Simulation summary

DFT-PBE run on cubic Sr4Bi3 (space group I-43d, No. 220), +2.4% shear strain between [110] and [001] finished: energy relative to the unstrained cell = 0.615 meV/atom, shear stress = 0.239 GPa
DFT-PBE run on PbHg2ZnTe4 (space group Pmm2), +0.5% biaxial strain in the (001) plane finished: energy relative to the unstrained cell = 0.163 meV/atom, mean in-plane stress, positive in tension = 0.126 GPa
DFT-PBEsol run on monoclinic Ta3NiSi4 (space group Pm, No. 6), -4.5% biaxial strain in the (001) plane, other dimensions held finished: energy relative to the unstrained cell = 100.4 meV/atom, mean in-plane stress, positive in tension = -27.69 GPa
revPBE run on tetragonal BaTiO3, +2.4% uniaxial strain along [001] finished: energy relative to the unstrained cell = 0.426 meV/atom, uniaxial stress, positive in tension = 0.603 GPa
DFT-r2SCAN run on orthorhombic CaSrTi2O6 (space group Pmm2, No. 25), +2.25% uniaxial strain along [100] finished: energy relative to the unstrained cell = 4.654 meV/atom, uniaxial stress, positive in tension = 5.568 GPa
PBE+D3(BJ) run on trigonal Mo4Se5Te3 (space group P3m1, No. 156), +1.2% biaxial strain in the (0001) plane finished: energy relative to the unstrained cell = 3.367 meV/atom, mean in-plane stress, positive in tension = 2.252 GPa
MEAM (force field) run on monoclinic Pd3Ni5 (space group Pm, No. 6), +1.2% biaxial strain in the (001) plane finished: energy relative to the unstrained cell = 3.945 meV/atom, mean in-plane stress, positive in tension = 4.039 GPa
PET-OMat-S (machine-learned potential) run on NiAs-type PtSn (space group P63/mmc), +2% uniaxial strain along [11-20], other dimensions held finished: energy relative to the unstrained cell = 3.954 meV/atom, uniaxial stress, positive in tension = 2.921 GPa
SevenNet-0 (machine-learned potential) run on orthorhombic Ni3AgCu2Bi2 (space group Pmm2, No. 25), -1.6% uniaxial strain along [010] (remark: doubtful: it relaxed to a cell whose proportions differ from the given one's by over 8%) finished: energy relative to the unstrained cell = 0.502 meV/atom, uniaxial stress, positive in tension = -0.591 GPa
DFT-PBEsol run on tetragonal NaBiF2Br2 (space group P4mm, No. 99), +1% biaxial strain in the (001) plane finished: energy relative to the unstrained cell = 0.788 meV/atom, mean in-plane stress, positive in tension = 0.682 GPa
MACE-MPA-0 (machine-learned potential) run on monoclinic PtNi3Ge4 (space group Pm, No. 6), +0.75% biaxial strain in the (100) plane finished: energy relative to the unstrained cell = 0.506 meV/atom, mean in-plane stress, positive in tension = 0.742 GPa
rev-vdW-DF2 run on orthorhombic GeF2 (space group Pnma, No. 62), -1.5% uniaxial strain along [010] finished: energy relative to the unstrained cell = 0.769 meV/atom, uniaxial stress, positive in tension = -0.763 GPa